Simulation summary

* Bi$_2$Sn$_4$Se$_7$ in C2/m: r2SCAN+rVV10 ΔE$_f$ -0.41 eV/atom
* Cu2MgSiTe4 in I-42m: r2SCAN meta-GGA a-axis lattice thermal conductivity at 300 K (r2SCAN, phonon BTE) 6.61 W/m·K, b-axis κ$_l$ at T = 300 K obtained by solving the BTE with the r²SCAN functional 6.61 W/m·K, c-axis phonon thermal conductivity κ$_{ph}$ at T = 300 K (Boltzmann transport equation, r²SCAN meta-GGA) 5.23 W/m·K, MFP below which phonons contribute 50% of κ$_{lat}$ at 300 K (r²SCAN, BTE) 112.4 nm, κ$_L$ (avg., isotopically pure, 300 K, r2SCAN-BTE) 6.28 W/m·K, proportion of heat-carrying phonon scattering due to four-phonon interactions in an r2SCAN BTE calculation at 300 K 16.6 %
* YFe$_6$Ga$_6$ in Immm: r2SCAN meta-GGA ΔE$_f$ -0.28 eV/atom
* AgCd$_2$AlSe$_4$ in Pmn2$_1$: HSE06 hybrid DFT ΔE$_f$ -0.77 eV/atom
* Mg$_6$SeS$_5$ in C2/m: Boltzmann equation in the hybrid HSE06 ratio of κ$_L$ along the most conductive direction to that along the least conductive at 300 K (Boltzmann transport, HSE06) 1.16, HSE06 Boltzmann-transport lattice thermal conductivity κ$_l$ along the poorest-conducting direction at 300 K 5.46 W/m·K, mean relative phonon linewidth at 300 K (BTE, HSE06) 1.97 %, average lattice thermal conductivity at 300 K (HSE06) 5.82 W/m·K
* In$_3$Te$_2$S$_2$ in C2/m: r2SCAN+rVV10 average volume per atom 26.2 Å3/atom
* La4Ga2O9 in P21/c: HSE06 hybrid DFT calculated E$_g$ (direct) 5.33 eV
* Ag4Zn3Al2 in P-1, (12-1) surface: r2SCAN meta-GGA specific surface energy 0.98 J/m²
* Ta2Mo in I4/mmm: the bands' velocities (r2SCAN, with PBEsol's spin-orbit correction) plasma frequency ω$_p$ (r²SCAN, with any spin-orbit correction) 6.43 eV
* La$_2$(CN$_2$)$_3$ in C2/m: r2SCAN meta-GGA a-axis lattice thermal conductivity at 300 K (r2SCAN, phonon BTE) 3.37 W/m·K, b-axis κ$_l$ at T = 300 K obtained by solving the BTE with the r²SCAN functional 4.37 W/m·K, c-axis phonon thermal conductivity κ$_{ph}$ at T = 300 K (Boltzmann transport equation, r²SCAN meta-GGA) 7.41 W/m·K, MFP below which phonons contribute 50% of κ$_{lat}$ at 300 K (r²SCAN, BTE) 29.9 nm, κ$_L$ (avg., isotopically pure, 300 K, r2SCAN-BTE) 5.08 W/m·K, proportion of heat-carrying phonon scattering due to four-phonon interactions in an r2SCAN BTE calculation at 300 K 20.8 %
* Ti$_{10}$In$_3$Sb$_3$ in P$\bar{6}$2m: r2SCAN meta-GGA average volume per atom 18.9 Å3/atom
* MgHfAl4 in F-43m: Meep, on r2SCAN polarization extinction ratio (PER) of the wire grid at 365 nm 38.0 dB, transmission of the wire grid at 365 nm 70 %
* MoPt in P4/mmm: r2SCAN meta-GGA largest atom-resolved magnetic moment 0.56 μB, J$_s$ 0.00 T, absolute DOS spin polarization at E$_F$ 0.00 %, energy gain of the FM state over the most stable alternative spin configuration -10 meV per magnetic atom
* Gd$_3$FeO$_6$ in Cmc2$_1$: Boltzmann equation in r2SCAN (remark: without scattering by spins) r2SCAN Boltzmann-transport lattice thermal conductivity anisotropy (highest/lowest direction) at 300 K 1.60, worst-direction phonon thermal conductivity k$_{ph}$ at 300 K (Boltzmann transport, r2SCAN) 3.73 W/m·K, avg. lattice thermal conductivity (LTC) at 300 K with the r2SCAN meta-GGA 4.68 W/m·K
* AlZr$_6$N$_4$ in Cmcm: r2SCAN+rVV10 hyperbolic bandwidth 0.00 eV, C* value in CIELAB colour space 5, CIE L* 76, color coordinate a* 4, b* 1, lowest plasma energy E$_p$ over electric-field directions 2.33 eV
* Cs$_2$ReF$_7$ in C2/c: r2SCAN meta-GGA (remark: the magnetic order is undecided) magnetic moment per atom 0.20 μB/atom